Calculated properties

## Fe4Pd4Ni (space group I4/mmm)
EAM (force field) results
lowest optical phonon at the zone centre (negative if imaginary): 100.4 cm⁻¹

## Mn2AuN (space group R-3m)
DFT (PBEsol) results
lowest optical phonon at the zone centre (negative if imaginary): 83.52 cm⁻¹

## Ge2S3Se (space group Cm), I substituting for Se, 1 in 6
r2SCAN+D3(BJ) results
lattice constant a: 10.77 Å
lattice constant b: 5.951 Å
lattice constant c: 6.074 Å
mean distance from the doped site to its 2 nearest neighbours: 2.742 Å
change in volume per atom: 2.091 %

## Cd2HgSe6Zn3 (space group Cm, monoclinic), neutral missing Se atom (v_Se) (next to 2 Cd and 2 Zn), 36 atoms/cell
HSE06 hybrid DFT results
mean outward shift of the defect site's first shell of neighbours: -0.090 Å
largest shift of a host atom: 0.755 Å

## AgCaLaSe3 (space group P2_1/m, monoclinic)
r2SCAN meta-GGA results
mean electron mass: 0.51 m_e

## Pb4S4SeSn (space group C2/m, monoclinic), neutral interstitial O (O_i), 30-atom host supercell, chemical potentials taken from the elemental phases
TPSS results
remark: doubtful: it includes the strain energy of another functional's geometry
defect formation energy: -0.3 eV

## C3MoSi2 (space group P6_3mc, hexagonal), neutral C on the Si site (C_Si) (site 1 of 2), 48 atoms/cell
optB88-vdW results
density of states within about 0.4 eV of the Fermi level: 0.315 states/eV per atom

## Sn6Te5 (space group C2/m, monoclinic)
DFT (PBEsol) results
volume: 30 Å³/atom

## AuMgZn2 (space group I4/mmm, tetragonal), Al atom occupying a Zn lattice site (Al_Zn), substituted fraction x = 1/16
r2SCAN+SOC results
density of states within about 0.4 eV of the Fermi level: 0.231 states/eV per atom

## AlNi2Ti2 (space group P4/mbm, tetragonal), (100) surface, film thickness 13.4 Å
MS-B86bl results
remark: doubtful: it includes the strain energy of another functional's geometry
surface energy: 2.5 J/m2

## GaAl3N2P2 (space group Cm)
DFT (PBEsol) results
volume: 15 Å³/atom

## Ca2SCl2 (space group R-3m), sheet, 1 layer
HSE06+D3 results
cleavage energy: 0.1 J/m2

## CoFeMn2N4 (space group I-4, tetragonal), Cu atom occupying a Co lattice site (Cu_Co), substituted fraction x = 1/4
DFT-LDA results
remark: doubtful: it includes the strain energy of another functional's geometry
substitution energy: 1.0 eV

## Al4La (space group I4/mmm, tetragonal), neutral missing Al atom (v_Al) (5-fold site), in the lanthanum-rich limit, using a cell of 25 atoms
DFT (PBEsol) results
defect formation energy: -0.1 eV

## CdGe2Y2 (space group P4/mbm, tetragonal), Hg atom occupying a Cd lattice site (Hg_Cd), substituted fraction x = 1/6
vdW-DF-C09 results
density of states within about 0.4 eV of the Fermi level: 0.323 states/eV per atom

## MgZrSb2 (space group P-3m1), (10-10) surface, 10.6 Å film
r2SCAN+SOC results
work function: 4.8 eV

## C5Hf4Zr2 (space group R-3m, rhombohedral), Sc atom occupying a Hf lattice site (Sc_Hf) (site 1 of 2), substituted fraction x = 1/12
r2SCAN meta-GGA results
density of states within about 0.4 eV of the Fermi level: 0.320 states/eV per atom

## Cr3V2 (space group I4/mmm, tetragonal)
DFT (PBEsol) results
density of states within about 0.4 eV of the Fermi level: 0.746 states/eV per atom

## Ge5Sn (space group P-3m1, trigonal), neutral missing Ge atom (v_Ge) (site 5 of 5), 36 atoms/cell
r2SCAN+SOC results
density of states within about 0.4 eV of the Fermi level: 0.186 states/eV per atom

## Au4Sc (space group C2/m, monoclinic), neutral missing Sc atom (v_Sc), 30 atoms/cell
DFT (PBEsol) results
remark: doubtful: the average over energy may be far from the value at the Fermi level itself, and can even change the other way
density of states within about 0.4 eV of the Fermi level: 0.338 states/eV per atom

## K4Ta3NbO12 (space group Im-3m)
DD-r2SCANH results
computed widest gap near the Fermi level: 3.950 eV
computed gap between filled and empty levels: 3.950 eV

## LiO3Ru (space group R3c, rhombohedral), (11-20) surface, film thickness 10.0 Å
DFT (PBEsol) results
surface energy: 1.2 J/m2

## AuSn (space group P4/mmm, tetragonal), (110) surface, film thickness 19.5 Å
PET-OMat-S (machine-learned potential) results
surface energy: 0.4 J/m2

## GaGeMg2 (space group P2_1/m, monoclinic), (010) surface, film thickness 6.0 Å
HSE06 hybrid DFT results
computed band gap: 0.0 eV